Simulation summary

Within r2SCAN+rVV10, Na₂TlAgBr₆ (sodium thallium silver bromide) (R3, #146) is found to have a zz component of the Tl electric-field-gradient tensor in its principal axis system of -0.048 ×10²¹ V/m², a thallium electric field gradient (EFG) asymmetry parameter of 0.00, a zz component of the Ag electric-field-gradient tensor in its principal axis system of 0.054 ×10²¹ V/m² and a silver electric field gradient (EFG) asymmetry parameter of 0.00.
CuMn5(PO4)4 (P21) was studied in r2SCAN+U, where its zz component of the Cu electric-field-gradient tensor in its principal axis system equals -14.5 ×10²¹ V/m², its copper electric field gradient (EFG) asymmetry parameter equals 0.63, its absolute value of eQV_zz/h at the copper nucleus equals 77.1 MHz and its highest zero-field quadrupole resonance frequency of the Cu nuclei equals 41.1 MHz.